{"formula": "one Br atom on freestanding graphene bearing a divacancy whose 4 pore-rim carbon atoms have been exchanged for O", "xc": "transition-state theory on rev-vdW-DF2 on r2SCAN+rVV10 geometries", "remark": "not checked against measurements; bonds of the sheet break open; the atom probably desorbs more easily than it passes; rough, by a factor of ten or more; no tunnelling", "log10 of the rate of crossing the barrier through the sheet in s⁻¹ (from where it lands, 25 °C)": -43.2, "log10 of the rate of crossing the barrier through the sheet in s⁻¹ (from where it lands, 400 °C)": -13.0}
{"formula": "one S atom on free-standing monolayer h-BN with a 21.8° tilt boundary of pentagons and heptagons, with B-B bonds", "case": "the relaxed defect's two sides differ, and one is called the upper", "xc": "transition-state theory on r2SCAN+rVV10", "remark": "not checked against measurements; bonds of the sheet break open; a lower site may be missing; the atom probably desorbs more easily than it passes; rough, by a factor of ten or more; no tunnelling", "log10 of the rate of crossing the barrier through the sheet in s⁻¹ (from where it lands from above, 25 °C)": -68.7, "log10 of the prefactor for crossing the barrier through the sheet in s⁻¹ (from where it lands from above, 25 °C)": 12.5, "log10 of the rate of crossing the barrier through the sheet in s⁻¹ (from where it lands from above, 400 °C)": -23.4, "log10 of the prefactor for crossing the barrier through the sheet in s⁻¹ (from where it lands from above, 400 °C)": 12.5}
{"formula": "system of one H2 molecule and an unsupported graphene layer with a naphthalene-like C10 unit cut out and each of the 8 rim atoms functionalized with one H", "xc": "transition-state theory on r2SCAN+rVV10", "remark": "not checked against measurements; rough, by a factor of ten or more; no tunnelling", "log10 of the rate of crossing the barrier through the sheet in s⁻¹ (per opening, from the gas at 1 bar, 25 °C)": 5.7, "log10 of the prefactor for crossing the barrier through the sheet in s⁻¹ (per opening, from the gas at 1 bar, 25 °C)": 6.8, "log10 of the rate of crossing the barrier through the sheet in s⁻¹ (per opening, from the gas at 1 bar, 400 °C)": 7.0, "log10 of the prefactor for crossing the barrier through the sheet in s⁻¹ (per opening, from the gas at 1 bar, 400 °C)": 7.5}